First-principles data

monoclinic V3Zr2Ge4 (No. 14) by r²SCAN -> magnetisation μ_0M 0.042 T, spin polarization at the Fermi level 16 %
monoclinic ZrPu3Pa2N6 (No. 12) by r²SCAN -> magnetisation μ_0M 1.03 T, spin polarization at the Fermi level -49 %
monoclinic MnCe2Tl2Se6 (No. 12) by r2SCAN+rVV10 -> magnetisation μ_0M 0.18 T
Ca6Ga2NF (Fm-3m) by r²SCAN -> magnetisation μ_0M 0.032 T, spin polarization at the Fermi level 12 %
monoclinic K6O3F (No. 11) by r²SCAN -> magnetisation μ_0M 0.054 T, spin polarization at the Fermi level -100 %
rhombohedral PuCsSe2 (No. 166) by r2SCAN+rVV10 -> magnetisation μ_0M 0.43 T
hexagonal AgYbSi (No. 189) by r²SCAN -> magnetisation μ_0M 0.090 T, spin polarization at the Fermi level -73 %
cubic GdNaCs2At6 (No. 225) by r2SCAN+rVV10 -> magnetisation μ_0M 0.17 T
KV5Se8 (Cm) by r²SCAN -> magnetisation μ_0M 0.39 T
RhPd15Cu4 (P4/mmm) by r²SCAN -> magnetisation μ_0M 0.18 T, spin polarization at the Fermi level -25 %
cubic Co2Bi2O7 (No. 227) by r2SCAN+U -> magnetisation μ_0M 0.19 T
monoclinic Pu2MnNa3S6 (No. 12) by r²SCAN -> magnetisation μ_0M 0.61 T, spin polarization at the Fermi level 100 %
NaLiPuCl5 (C2/c) by r2SCAN+U -> magnetisation μ_0M 0.26 T
monoclinic PaS2Br2 (No. 12) by r2SCAN+rVV10 -> magnetisation μ_0M 0.079 T
CoNi8 (I4/mmm) by r²SCAN -> magnetisation μ_0M 0.97 T, spin polarization at the Fermi level -68 %
monoclinic Rh6Fe5Ge (No. 10) by r²SCAN -> magnetisation μ_0M 1.54 T, spin polarization at the Fermi level -34 %